| formula | space group | functional | remark | result |
|---|---|---|---|---|
| Cs3KAu2As2 | Pm | DFT-PBEsol | - | polycrystalline shear wave velocity 1.085 km s⁻¹; Debye characteristic temperature from elastic data 112.1 K |
| AgZnScSe3 | Cm | DFT-r2SCAN | without LO-TO splitting | highest-frequency Γ mode without LO–TO splitting 296 cm^-1 |
| Fe3GeAl2 | P4/mmm | PBEsol+SOC | - | net spin moment 0.16 μB per atom |
| Hf2Zr2CN | Cmmm | DFT-r2SCAN | - | lattice parameter a 7.582 Å; unit-cell edge length b 7.711 Å; length of lattice vector c 3.329 Å; mass density 9.649 g/cm3; mean nearest-neighbour (NN) spacing 2.261 Å |
| CeAgO | P4/nmm | DFT-PBEsol | - | atomic volume 18.8 Å3/atom |
| MgYAgAu | I4/mmm | DFT-r2SCAN | - | E_f -0.52 eV/atom |
| Na2YSbTe4 | P2/m | DFT-r2SCAN | - | calculated E_g^dir 1.475 eV |
| HfTeH2 | R3m | DFT-r2SCAN | without LO-TO splitting | highest-frequency Γ mode without LO–TO splitting 1270 cm^-1 |
| Li3Au3H4F2 | Cm | DFT (LDA) | - | E_f -0.91 eV/atom |
| RbKAgNbO4 | I-4 | DFT-HSE06 | doubtful: the cell and its end members may not have kept one structure | enthalpy of mixing ΔH_mix from the I-4 end members K2AgNbO4 and Rb2AgNbO4 10.13 meV per atom |
| Sr4SnSi2GeO12 | P1 | MACE-MPA-0 (machine-learned potential) | - | Hill-averaged shear modulus G_H 30.16 GPa; Hill Young's modulus E_H 76.66 GPa; ω_max(Γ) of the simulation cell 947.8 cm^-1; Poisson's ratio (Voigt–Reuss–Hill average) 0.271; longitudinal wave velocity of the polycrystalline aggregate 4.789 km s⁻¹; polycrystalline shear wave velocity 2.684 km s⁻¹ |
| Ti2Pt | I4/mmm | PET-OMat-S (machine-learned potential) | - | frequency of the lowest Γ-point optical mode (negative values denote imaginary frequencies) 142.2 cm^-1 |